Calculated properties

## NaLaTe$_{2}$ (No. 166)
PET-MAD-S 1.6 (machine-learned potential) results
mean atomic volume: 34.5 A^3/atom

## In$_{5}$Al$_{2}$P$_{4}$As$_{3}$ (No. 160)
DFT-r2SCAN results
mean atomic volume: 25.3 A^3/atom

## Ta2ZrN3 (P-62c)
DFT-r2SCAN results
mean atomic volume: 12.0 A^3/atom

## Sr$_{2}$PdPtPb$_{6}$ (No. 38)
PET-OMAD-S (machine-learned potential) results
mean atomic volume: 28.7 A^3/atom